Simulation summary

H-terminated Si(111) with one H per top-layer Si atom, etch step (*Si)SiH2F → *SiF + SiH2(g) (SiH2 leaving), 1.15 nm² supercell / ωB97M-V//r2SCAN+rVV10 (remark: r2SCAN+rVV10 missed its lab check on barriers; the products lie above the transition state; the saddle covers only part of the step) / activation barrier 2.46 eV
α-quartz SiO2(0001) with 9.7 F per nm², etch step (*O)SiF3 + CF2(g) → SiF3-CF2-*O (CF2 inserting into the Si-O back bond; once the site has reacted with 1 HF), 1.44 nm² cell / HSE06-D3(BJ)//r2SCAN+rVV10 with a CCSD(T) cluster correction (remark: r2SCAN+rVV10 missed its lab check on barriers) / activation barrier (from the adsorbed state) 1.63 eV / transition-state energy (relative to the separated reactants) 1.44 eV / reverse barrier 1.63 eV / overall barrier (largest rise from any state to a later one) 1.63 eV